Computed values

PBEsol gives ordered Li2Se0.5S0.5 (space group P4/mmm) a mean electronic relative permittivity of 4.182, a long-wavelength refractive index (mean over directions) of 2.045 and a birefringence (extraordinary less ordinary index) of 0.000.
MACE-MPA-0 (machine-learned potential) predicts that a neutral interstitial oxygen atom in intermetallic Au2Ag (space group P-3m1) (27-atom simulation cell, Ag-rich chemical potentials) has a defect formation energy of 1.0 eV.
HSE06+D3(BJ) gives Sn4Si3GeO16 (space group Imm2) a calculated widest gap near the Fermi level of 3.288 eV and a calculated gap between filled and empty levels of 3.288 eV.
HSE06 predicts that the (11-20) surface plane of ordered In0.5Ga0.5As (space group P3m1) (6.2 Å thick layer) has an ionization energy of 5.6 eV.